DFT results

When tetragonal GeScY (I4/mmm) is calculated with PBE, the formation energy is -0.75 eV/atom.